Calculated properties

tetragonal LaNbO<sub>4</sub> [P-4m2] by DFT (r2SCAN) (remark: doubtful) -> hole mass (harmonic mean over directions) 5.278 m_e
tetragonal Ca<sub>3</sub>LaGe<sub>8</sub> [P-4m2] by DFT (r2SCAN) -> lattice constant a 4.524 Å, lattice constant c 13.88 Å, density 4.910 g/cm³, mean distance to the nearest neighbour 2.674 Å
hexagonal NaTlO [P6<sub>3</sub>mc], under biaxial strain of -0.5% in the (0001) plane by DFT (LDA) -> hole mass (harmonic mean over directions) 1.502 m_e
tetragonal Sr<sub>2</sub>HfMnO<sub>6</sub> [P4/mmm], +3% [100] uniaxial strain by DFT (PBE) (remark: not the ground state) -> net moment 0.30 μB/atom